Hf2PdZn3 [P6/mmm] by DFT-r2SCAN → shortest Zn–Zn distance 2.46 angstrom, nearest-neighbour Pd–Zn distance 2.54 angstrom, nearest-neighbour Hf–Zn distance 2.90 angstrom, nearest-neighbour Hf–Pd distance 2.93 angstrom
LaMg5Zn2 [Immm] by DFT-r2SCAN → resistivity–mean free path product along the worst axis 19.3 ×10⁻¹⁶ Ω m²
Sr2Au6Sn3 [P-62m] by DFT-r2SCAN → formation energy -0.48 eV/atom
EuYAl6(BO3)8 [C2] by DFT-r2SCAN → zz component of the Y electric-field-gradient tensor in its principal axis system -5.48 ×10²¹ V/m², ηQ(Y) 0.05